Within vdW-DF-cx, MgCoIrSn [F-43m] (+1.5% biaxial strain parallel to (110)) is found to have a magnetic moment per atom of 0.1 μB/atom.
Within HSE06, BaSr3O3 [Imm2] is found to have a crystal density of 3.841 g cm⁻³, a nearest-neighbor distance averaged over all atoms of 2.440 Å, a cell parameter a of 8.148 Å, a lattice parameter b of 8.229 Å and a lattice parameter c of 11.56 Å.
La3Pd2Ni2Zn4 [Immm] was studied in PBE, where its magnetic moment per atom equals 0.0 μB/atom.
Hf2GaC [R3m] was studied in r²SCAN+SOC, where its theoretical E_g equals 0.0 eV.
ordered HgSi0.25Ge0.75 [Pmm2] was studied in PBEsol, where its cell volume per atom equals 26 Å³/atom.
MnPd3Ag4 [Immm] (spin-paired calculation) was studied in PBEsol, where its density of states within about 0.4 eV of the Fermi energy equals 1.180 states/eV per atom and its E − E_FM (FM-initialized reference) equals 1889 meV per Mn atom.
HfMn2As2 [I4/mmm] (-0.5% biaxial strain parallel to (110)) was studied in r2SCAN, where its cell volume per atom equals 15 Å³/atom.
Within PET-OMat-S (machine-learned potential), Mn5Ga2Sn [I-4m2] (remark: not the ground state) is found to have a cell volume per atom of 14 Å³/atom.
Zr6C2N [P-31m] was studied in PBEsol, where its density of states within about 0.2 eV of the Fermi energy equals 0.937 states/eV per atom.
Within PET-OMAD-S (machine-learned potential), LuScNb2Si2 [Ima2] is found to have a K_0 of 105 GPa.
BaGd2Se3 [P-3m1] (at the lattice parameters of BaLa2Se3) was studied in HSE06, where its density of states within about 0.2 eV of the Fermi energy equals 0.370 states/eV per atom, its spin polarisation in the vicinity of the Fermi level equals 11.86 % and its max. atomic spin moment m_s equals 6.984 μB.
ordered Cs0.25K0.25Na0.5CdP [I4mm] (at the lattice parameters of CsKNa2Mg4P4) was studied in M06-SX, where its theoretical smallest direct gap equals 0.967 eV.
TiPtGa [P63/mmc] was studied in LDA, where its cell volume per atom equals 15 Å³/atom.
ScHf3C2O2 [P3m1] was studied in PBEsol, where its cell volume per atom equals 12 Å³/atom.
Sr2CaCoS6 [P21/c] was studied in PBEsol+DMFT, where its max. long-lived d moment (PM state) equals 0.857 μB, its maximum equal-time d-shell moment equals 1.523 μB and its quasiparticle mass renormalisation equals 2.141.
Within PBEsol, Cd3SSe2 [P3m1] is found to have a cell volume per atom of 27 Å³/atom.